Computed values

vacancy-ordered double perovskite Rb2PdBr6(1 1 0) slab (space group Fm-3m), t_film = 7.3 Å | r2SCAN+D3(BJ)-ATM | surface energy γ 0.20 J/m^2
CaMgIn(1 0 0) slab (space group P4/nmm), t_film = 17.8 Å | DFT (r2SCAN) | surface energy γ 0.80 J/m^2
U2AsN2(11-20) slab (space group P-3m1), t_film = 5.7 Å | MACE-MPA-0 (machine-learned potential) | surface energy γ 1.29 J/m^2
RaWF6 (space group R-3m), (11-20) surface, 11.4 Å film | PET-MAD-S 1.6 (machine-learned potential) | surface energy γ 0.33 J/m^2
FePt3Ni4 (space group Immm), (010) surface, 9.4 Å film | SevenNet-0 (machine-learned potential) | surface energy γ 1.68 J/m^2
CoPd(0001) slab (space group R-3m), t_film = 8.4 Å | GAM (remark: doubtful: it includes the strain energy of another functional's geometry) | surface energy γ 0.90 J/m^2
Sc3CoZn2(1 1 0) slab (space group P4/mmm), t_film = 9.0 Å | BEEF-vdW (remark: doubtful: it includes the strain energy of another functional's geometry) | surface energy γ 1.38 J/m^2
Mg2Pb2Se3Te(0 1 0) slab (space group P1), t_film = 4.2 Å | hybrid DFT (HSE06) | surface energy γ 0.19 J/m^2
Li3TaO4(0 1 0) slab (space group C2/m), t_film = 7.6 Å | hybrid DFT (HSE06) | surface energy γ 1.51 J/m^2
Au2Al (space group Fm-3m), (110) surface, 12.7 Å film | EAM (force field) | surface energy γ 0.52 J/m^2
AgSnSb(1 1 0) slab (space group F-43m), t_film = 9.5 Å | LAK (remark: doubtful: it includes the strain energy of another functional's geometry) | surface energy γ 0.31 J/m^2
MgBeSn2As4(1 0 0) slab (space group I-4), t_film = 14.4 Å | DFT (r2SCAN) | surface energy γ 0.84 J/m^2
Zr2TiN(11-20) slab (space group P63/mmc), t_film = 6.3 Å | DFT (LDA) (remark: doubtful: it includes the strain energy of another functional's geometry) | surface energy γ 2.19 J/m^2
Te (space group P212121), (010) surface, 8.5 Å film | WC (remark: doubtful: it includes the strain energy of another functional's geometry) | surface energy γ 0.17 J/m^2
SrAu2Zn2(1 0 0) slab (space group I4/mmm), t_film = 6.3 Å | DFT (r2SCAN) | surface energy γ 0.87 J/m^2
HfZr3CN3(1 1 0) slab (space group P4mm), t_film = 11.4 Å | PET-OMat-S (machine-learned potential) | surface energy γ 1.24 J/m^2
AcHO2(1 0 0) slab (space group P21), t_film = 17.0 Å | DFT (PBEsol) | surface energy γ 0.54 J/m^2
Pb2CdSeTe2(1 1 0) slab (space group C2/m), t_film = 8.3 Å | vdW-DF3-opt2 (remark: doubtful: it includes the strain energy of another functional's geometry) | surface energy γ 0.35 J/m^2
MgHN(1 1 0) slab (space group Ama2), t_film = 8.8 Å | PET-OMat-S+D3(BJ) (machine-learned potential) | surface energy γ 1.29 J/m^2
Ca3Ni2Ga3(0 1 0) slab (space group C2/m), t_film = 8.2 Å | DFT (PBEsol) | surface energy γ 1.19 J/m^2
In2Se5(1 0 0) slab (space group I4/m), t_film = 10.9 Å | DFT (r2SCAN) | surface energy γ 0.20 J/m^2
W5Mo3(1 1 0) slab (space group P4/mmm), t_film = 8.9 Å | HSE12s (remark: doubtful: it includes the strain energy of another functional's geometry) | surface energy γ 3.70 J/m^2
In3P2As(1 0 0) slab (space group Pmn21), t_film = 10.5 Å | DFT (LDA) (remark: doubtful: it includes the strain energy of another functional's geometry) | surface energy γ 0.76 J/m^2
Pt2NiAgAl6(11-20) slab (space group P3m1), t_film = 6.3 Å | DFT (r2SCAN) | surface energy γ 1.45 J/m^2